Compound; Symmetry; Case; Method; Remark; Result; observed
Hg4SSe2Te; P1; neutral Hg vacancy (next to 1 S, 1 Se and 2 Te), 32-atom cell; r2SCAN meta-GGA; -; "avg. 1NN radial relaxation around the defect (+ outward, − inward) -0.305 Å; max. displacement of host atoms 0.429 Å"; -
CdZn4S5(100) slab; Imm2, orthorhombic; 7.7 Å thick layer; HSE06 hybrid DFT; -; E_vac − E_VBM 6.75 eV; -
LaIrPtSi2; P4/nmm, tetragonal; -; PET-OMAD-S (machine-learned potential); -; "second-order elastic constant C44 78.97 GPa; Poisson's ratio (Hill) 0.303; polycrystalline longitudinal sound velocity 4.753 km s⁻¹; aggregate shear-wave velocity VS 2.527 km s⁻¹; elastic Debye temperature θD 323.8 K"; -
CsSnF2Br(010) slab; Cm, monoclinic; 7.1 Å thick layer; r2SCAN meta-GGA; -; CBM depth below vacuum 2.26 eV; -
Ni4Au3; I4/mmm; -; PBEsol+SOC; -; "D(E) averaged from about 0.2 eV below to about 0.2 eV above EF 1.186 states/eV per atom; maximum local spin moment 0.499 Bohr magnetons; largest magnitude of the atomic orbital moment μL 0.053 Bohr magnetons"; -
GeS2; P42/nmc; Si substituting for Ge, 1 in 8; r2SCAN+D3(BJ); -; ΔE_sub -0.97 eV; -
Pt4PdCu4(100) slab; I4/mmm, tetragonal; 8.0 Å thick layer; GGA-PBEsol; -; D(E) averaged from about 0.2 eV below to about 0.2 eV above EF 0.928 states/eV per atom; -
Ag5Al2(110) slab; I4/mmm, tetragonal; 8.7 Å thick layer; HSE06 hybrid DFT; -; D(E) averaged from about 0.2 eV below to about 0.2 eV above EF 0.235 states/eV per atom; -
ZrTiSi4; Pmma; -; MS0; -; D(E) averaged from about 0.4 eV below to about 0.4 eV above EF 0.269 states/eV per atom; -
CaGaAl2(001) slab; Pnma, orthorhombic; 16.9 Å thick layer; r2SCAN meta-GGA; -; theoretical band gap 0.00 eV; -
Si13C; Imm2, orthorhombic; -; MACE-MPA-0 (machine-learned potential); -; incompressibility 78 GPa; -
Tl2Pb2Se3; C2/m, monoclinic; -; HSE06 hybrid DFT; -; "a-axis lattice constant 14.56 Å; lattice parameter b 4.366 Å; c-axis length 7.192 Å; D_calc 7.724 g/cm3; ⟨dNN⟩ 2.899 Å; β angle of the conventional unit cell 94.30 °"; -
TaMoS2Se2; -; P dopant on a S site (PS) (next to 2 Mo and 1 Ta) in a sheet, 1 out of 12; r2SCAN meta-GGA; -; ΔE_sub 1.70 eV; -
LaIr2GeSi; I4mm, tetragonal; neutral Ir on the Si site (IrSi), 25-atom host supercell; HSE06 hybrid DFT; -; D(E) averaged from about 0.4 eV below to about 0.4 eV above EF 0.301 states/eV per atom; -
TiTa6W5; Immm; -; EAM (force field); -; lowest optical-branch frequency at the BZ center (negative for an imaginary mode) 74.46 cm^-1; -
Ga2AsSb; P21, monoclinic; -; r2SCAN+SOC; -; theoretical band gap 0.00 eV; GaAs0.5Sb0.5 (alloy, F-43m): band gap 0.81 eV
ThIrSi3; I4mm, tetragonal; neutral Th vacancy (VTh), 25-atom host supercell; HSE06 hybrid DFT; -; D(E) averaged from about 0.4 eV below to about 0.4 eV above EF 0.273 states/eV per atom; -
Zr5Pb3As; P63/mcm, hexagonal; neutral Zr vacancy (VZr) (8-fold site), 36-atom host supercell; DFT-LDA; -; D(E) averaged from about 0.4 eV below to about 0.4 eV above EF 0.610 states/eV per atom; -
RuInO4(001) slab; P2/c, monoclinic; 10.4 Å thick layer; HSE06 hybrid DFT; not the ground state; net magnetic moment μ 0.33 Bohr magnetons per atom; -
PbClBr(010) slab; Pnma, orthorhombic; 9.1 Å thick layer; r2SCAN meta-GGA; -; theoretical minimum direct band gap 3.681 eV; -
NaBa3Ta2O9; P-3m1; -; rMS-RPBEl; -; D(E) averaged from about 0.4 eV below to about 0.4 eV above EF 0.645 states/eV per atom; -
L12 CrNi3; Pm-3m; neutral O interstitial, 32-atom cell; TASK; -; "D(E) averaged from about 0.4 eV below to about 0.4 eV above EF 1.132 states/eV per atom; spin polarization P close to the Fermi level 66.93 %; cell spin magnetic moment 22.93 Bohr magnetons; maximum local spin moment 3.225 Bohr magnetons"; -
Ti2IrRh5; I4/mmm, tetragonal; -; optPBE-vdW; -; average volume per atom 14.4 Å^3/atom; -
K3NbO2Se2; Fmm2, orthorhombic; -; GGA-PBEsol; -; static dielectric constant ε0 6.6; -
InNiO3; R3c; -; MGGAC; -; net magnetic moment μ 0.20 Bohr magnetons per atom; -
W3S4Te2; Cm, monoclinic; 2D sheet, 2L; r2SCAN+D3(BJ); -; energy of cleavage 0.56 J/m²; -
MgPb2Se3; P-3m1, trigonal; neutral Se vacancy (VSe) (site 3 of 4), 48-atom host supercell; DD-r2SCANH; -; "theoretical widest DOS gap near the Fermi level EF 0.694 eV; theoretical E_gap (HOMO-LUMO) 0.694 eV"; -
Ba2CaPd3O6; Fmmm, orthorhombic; Bi dopant on a Pd site (BiPd) (site 2 of 2), 1 out of 6; N12; doubtful: the moment doesn't fit the electron count, so bands are partly filled on this k-mesh; "cell spin magnetic moment 0.770 Bohr magnetons; maximum local spin moment 0.164 Bohr magnetons"; -
CoNiCuAl2; P3m1, trigonal; neutral Cu vacancy (VCu), 30-atom host supercell; r2SCAN-L; -; D(E) averaged from about 0.4 eV below to about 0.4 eV above EF 0.629 states/eV per atom; -
CsH5P2O8; P-1, triclinic; neutral O vacancy (VO) (site 8 of 8), 32-atom host supercell; HSE06 hybrid DFT; -; "theoretical widest DOS gap near the Fermi level EF 7.633 eV; theoretical E_gap (HOMO-LUMO) 7.633 eV"; -
CrRh5(010) slab; Cmmm, orthorhombic; 11.2 Å thick layer; r2SCAN meta-GGA; -; net magnetic moment μ 0.21 Bohr magnetons per atom; -
Ca2ZnNAs; P21/m, monoclinic; -; r2SCAN meta-GGA; -; "a-axis lattice constant 6.690 Å; lattice parameter b 3.847 Å; c-axis length 8.010 Å; D_calc 3.960 g/cm3; ⟨dNN⟩ 2.209 Å; β angle of the conventional unit cell 107.5 °"; -